1. (110)-oriented Cd2OSe surface (Cmc2_1), 10.8 Å thick layer: DFT-HSE06 (remark: doubtful: the cells may differ in a second way, such as a distortion that only some of them made, so their differences needn't come from the stated change) theoretical smallest direct gap 1.592 eV